Calculated properties

Q: What does PBE+D3(BJ) give for Sn2GeSe6 in C2/m, no. 12?
A: The cell length a is 13.66 Å, the length of lattice vector b is 3.767 Å and the lattice parameter c is 8.877 Å.

Task: estimate the r²SCAN+rVV10 result for Ge4O2SeTe in Pm, no. 6.
Answer: formation energy from the elements -0.5 eV per atom

Task: estimate the GGA-PBE result for the (100) surface of ScCuP2 in P4/nmm, no. 129 (5.4 Å film).
Answer: average nearest-neighbor distance 2.445 Å, distance between the top and bottom atomic planes of the slab 4.009 Å and smallest interatomic separation 2.252 Å

When AlAs (F-43m) is measured, the band gap is 2.16 eV (approximate).
Task: estimate the revPBE+D3(BJ) result for zinc-blende aluminium arsenide.
Answer: calculated energy band gap 1.6 eV